Calculated properties

We ran HISS on the point defect Ba_K (site 3 of 3) in potassium sulfite (K₂SO₃) [P3̄m1] (sublattice concentration 1/12) (remark: doubtful: the cell's symmetry or starting geometry may have kept it from a lower structure) and found that its computed largest energy gap near the Fermi level is 5.850 eV and its computed HOMO-LUMO energy gap ΔEHL is 0.000 eV.
We ran DFT-PBEsol on the (110) facet of Ir₂PtNiAl₄ [P4mm] (t_film = 8.3 Å) and found that its work function is 5.0 eV.
When SrCaZnN2 [I4mm] is calculated with mTASK (remark: doubtful), the directionally averaged hole effective mass (harmonic mean) is 0.881 m₀.
We ran PET-OMat-S+D3(BJ) (machine-learned potential) on the point defect v_N× (next to 1 S and 1 V) in VS₂N₃Cl₂ [P1̄] (32-atom simulation cell, with respect to the elemental phases) and found that its defect formation energy is -0.1 eV.
We ran DFT-PBEsol on the (11-20) surface of CsRbY2Se4 [P-6m2] (8.4 Å film) and found that its E_vac − E_CBM is 2.3 eV.
We ran SCAN+rVV10 on VCo₅ [Cmmm] (remark: doubtful) and found that its total magnetic moment per atom is 1.1 Bohr magnetons per atom.
When the point defect Seᵢ× in Ge₆SSeTe₄ [Pm] (24-atom simulation cell, with respect to the elemental phases) is calculated with r²SCAN+SOC (remark: doubtful: it includes the strain energy of another functional's geometry), the defect formation energy is 1.2 eV.
When the (101) facet of Co₃PdNi₂ [P4/mmm] (t_film = 9.8 Å) is calculated with DFT-HSE06 (remark: doubtful: it includes the strain energy of another functional's geometry), the surface energy σ is 1.5 J/m².
We ran DFT-HSE06 on the (100) surface of BaPd2SnSb [P4/nmm] (9.3 Å film) and found that its N(E) within ~0.2 eV of EF is 0.534 states/eV per atom.
When a sheet of CaS2O6 [R3] (1 layer) is calculated with HISS, the ionization potential is 9.9 eV.
When the (010) facet of Ba₂ThCu₂Se₅ [C2/m] (t_film = 4.2 Å) is calculated with SevenNet-0 (machine-learned potential), the surface energy σ is 0.4 J/m².
We ran DFT-r2SCAN on the point defect Al_Fe× (next to 4 Al, 3 Co and 7 Fe) in Fe₄CoAl₂ [R3̄m] (28-atom supercell) and found that its N(E) within ~0.4 eV of EF is 0.597 states/eV per atom, its spin polarization ratio near the Fermi energy is -34.45 %, its total spin moment per cell is 40.41 Bohr magnetons and its largest atomic spin magnetic moment is 2.719 Bohr magnetons.